Computed values

Compound & Case & Method & Remark & Result \\
\hline
indium zinc oxide (amorphous, 1 In per 2 Zn) & Zn atom (neighbours O at 1.88, 1.92, 2.03 and 2.06 Å; nearest metal Zn at 2.82 Å; 2.57 Å from the defect) at interstitial H (charge +1; as a hydroxyl; nearest metals Zn at 2.3 Å, Zn at 2.4 Å, In at 2.5 Å, Zn at 2.5 Å and Zn at 2.6 Å) & LAK ΔSCF on r²SCAN geometries & not checked against measurements; a learned potential made the glass; without the cell's charged background, about 0.2 eV higher per unit of positive charge & Zn 2p binding energy relative to the average for zinc in the defect-free film 0.23 eV \\
zircon-type HfSiO$_4$ & F–Si defect pair (F$_\text{O}$–Si$_\text{Hf}$), charge +1, atom: Si with 5 O at 1.70 to 1.99 Å and 1 Si at 2.55 Å, part of the defect & DFT-r2SCAN & - & ground-state q$_{Bader}$(Si) 3.20 e; Δq$_{Bader}$(Si) relative to the pristine bulk 0.01 e \\